{"formula": "t-ZrO₂", "case": "fluorine interstitial defect", "xc": "HSE06", "r_min(F–Zr), charge state q = +3 [Å]": 2.07, "r_min(F–Zr), charge state q = +1 [Å]": 2.12, "r_min(F–O), charge state q = -1 [Å]": 2.36}